Simulation summary

At the r²SCAN level, Ta2Ni4AlGe5 in I4/mmm (remark: doubtful: the cell and its end members may not have kept one structure) shows an E_mix (ref. TaNi2Al3 and TaNi2Ge3, both P4/mmm) of -19.89 meV atom⁻¹.